Computed values

1. electron attachment to an isolated TiCl$_3$(O$_2$CH) molecule with dissociation into neutral TiCl$_3$ and the O$_2$CH⁻ anion: PBE0-D3(BJ)//ωB97X-D3(BJ) (remark: not checked against measurements) thermochemical threshold energy at 0 K 0.46 eV
2. the gas-phase dissociative electron attachment e⁻ + HfH2Cl2 → HfHCl2⁻ + H: CCSD(T)//ωB97X-D3(BJ) (remark: not checked against measurements) thermochemical threshold energy at 0 K 2.11 eV
3. cubic BAs in F-43m, Sb on B's site, charge +1, 1 unpaired electron, no free-carrier scattering, 1e20 defects/cm³: r2SCAN + T-matrix and Boltzmann transport (remark: this method missed its lab check on dopants that give free carriers; leaves out scattering by the defect's spin or reorientation) lattice thermal conductivity at 300 K (free paths limited by boundaries to 20 nm) 17.5 W/(m K), lattice thermal conductivity at 300 K (free paths limited by boundaries to 100 nm) 41.9 W/(m K), lattice thermal conductivity at 300 K (free paths limited by boundaries to 1000 nm) 69.5 W/(m K)
4. zinc-blende InAs, Fe$_\text{In}$, neutral, 5 unpaired electrons, 1e20 defects/cm³: r2SCAN + T-matrix and Boltzmann transport (remark: this method missed its lab check; leaves out scattering by the defect's spin or reorientation; the host's gap nearly or wholly closes in this functional) mean phonon-defect scattering rate (0.5 THz) 0.049 ns⁻¹, mean phonon-defect scattering rate (1 THz) 1.4 ns⁻¹, mean phonon-defect scattering rate (1.5 THz) 15 ns⁻¹, mean phonon-defect scattering rate (2 THz) 59 ns⁻¹
5. amorphous InGaZnO4 with 6.9 OH per nm², Hf atom (bonded to 4 Cl, and to 2 O of the surface) of intact adsorbed HfCl4, coverage 0.86 per nm²: PBEsol ΔSCF on r2SCAN+rVV10 geometries (remark: not checked against measurements; one small patch, and a learned potential made the glass; the surface is metastable, as it has a lower form; a bond of the surface opens; less sure for a transition metal in a compound) core-level Hf 4f7/2 binding-energy shift (relative to Hf bonded to 4 Cl in gaseous HfCl4) -3.04 eV
6. C(CH$_2$CH$_3$)CH$_2$CH$_2$CH$_2$CHCH ring adsorbed on Mo(110): rev-vdW-DF2 (remark: this method missed its lab check) formation energy (against CH4(g) and H2(g)) 4.89 eV
7. inward diffusion of P at the Ni-terminated δ-Ni2Si(100) surface, axes b < a < c, 1.9 P atoms/nm², from its most stable site on the surface to that up to 2.15 Å deep: r2SCAN+rVV10 on rescaled rev-vdW-DF2 geometries (remark: not checked against measurements; the saddle leads to a state with a displaced host atom) overall barrier (without zero-point energy) 1.63 eV
8. hydrolytic cleavage of the Si–Cl bond in Si(OH)$_3$-Cl in liquid water, 3 further explicit waters, in pure water, associative path: LC-ωPBE-D3(BJ)/SMD//B3LYP-D4 (remark: this method missed its lab check; the change with temperature is unreliable) log10 of the Eyring rate per bond in s⁻¹ (80 °C, in pure water) 4.9, log10 of the Eyring rate per bond in s⁻¹ (160 °C, in pure water) 4.8
9. Ni$_{13}$In$_9$ in C2/m, r2SCAN structure, axes b < c < a: HSE06 product ρλ of resistivity and mean free path (constant mean free path, from the conductivity's mean over directions) 16.6 ×10⁻¹⁶ Ω m²
10. PH3 adsorbed on hydroxylated monoclinic HfO2(-111), with 2.3 terminal OH, 2.3 bridging OH and 2.3 H2O per nm², coverage 0.76 per nm², intact: r2SCAN+rVV10 net Bader charge on the adsorbate 0.07 e, vacuum level shift on adsorption -0.31 eV
11. the gas-phase ligand exchange RhCl(CO)2 + AlH3 → RhH(CO)2 + AlH2Cl: ωB97X-D3(BJ) Rh-H distance (new bond in the first product) 1.52 Å, Rh-H Mayer bond order (new bond in the first product) 0.92, Hirshfeld charge on the Rh in the first product 0.08 e, Al-Cl distance (new bond in the second product) 2.10 Å, Al-Cl Mayer bond order (new bond in the second product) 1.18, Hirshfeld charge on the Al in the second product 0.52 e
12. Cu(111) (clean surface), reaction [C2H5S]* + Ru(tmm)(CO)3 → [C2H5S]Ru(tmm)(CO)2* + CO (Ru(tmm)(CO)3 = tricarbonyl(trimethylenemethane)ruthenium) at a full inhibitor layer of ethanethiol (bound by EtSH → C2H5S* + ½ H2; 6.1 per nm²), less one molecule per cell,, 1.48 nm² cell: optB88-vdW//r2SCAN+rVV10 (remark: not checked against measurements) reaction energy (from the separated reactants to the adsorbed products) 0.83 eV, reaction energy (from the separated reactants to the separated products) 0.93 eV
13. a free-standing (111) film of 5 cation layers cut from cubic (fluorite, Fm-3m) CeO2, with 1 NH3 taken up on each face per 51 Å² cell: one-shot HSE06 on r2SCAN+rVV10 orbitals and geometries (remark: not checked against measurements; sensitive to the arrangement of H; one-shot gaps come out too wide in this compound; the k-mesh can miss a band edge) electron affinity (from the bulk band edge, mean of both faces) 1.55 eV
14. Os$_2$Al$_3$-type Ru$_2$Al$_3$(110) / 8 O atoms nm⁻² / Os$_2$Al$_3$-type Ru$_2$Al$_3$(110), listed from the bottom up, close-packed rows parallel: GGA-PBEsol (remark: the same calculation in r2SCAN missed its lab check; an idealized interface; a lower structure may exist) work of separation (at the weakest cut) 2.71 J/m²
15. A-type La$_2$O$_3$, C$_\text{i}$, in the lowest form on its migration path: r²SCAN (remark: a rival form or path lies close; not checked against measurements) relaxation volume (charge -2, Fermi level at the valence band top) 19.5 Å³, relaxation volume (charge -2, Fermi level at the conduction band bottom) 18.9 Å³
16. BP in F-43m, 30° Shockley partial, Burgers vector 1/6⟨112⟩, line along ⟨110⟩, glide plane (111), core structure: glide set, with its core atoms paired along the line, dipole array with cores 15 Å apart: r²SCAN (remark: the same calculation in HSE06 missed its lab check) highest filled level above the bulk valence band (over both cores, with a bulk gap of 1.42 eV) 0.15 eV, lowest empty level above the bulk valence band (over both cores, with a bulk gap of 1.42 eV) 1.15 eV